Calculated properties

Formula	Space group	Functional	Result
Sn₃YBa	Cmcm	DFT-r2SCAN	N(EF) with SOC 0.46 per eV per atom
Au₃NiMg₄	P4/mmm	DFT-r2SCAN	mean Bader charge on magnesium atoms 1.60 e; mean Bader charge on nickel atoms -1.52 e; mean Bader charge on gold atoms -1.63 e